a gate stack of 4 nm HfO$_{2}$ on 1.4 nm SiO$_{2}$ with isolated Zr dopants in the HfO$_{2}$ was studied in VASP (HSE06 single points, Freysoldt), where its binding energy E$_{b}$ equals 0.000 eV, its log10 of the threshold voltage shift in mV equals -0.136, its log10 of the gate leakage current density in A/cm² equals -4.74 and its log10 of the random telegraph noise in µV equals 2.48.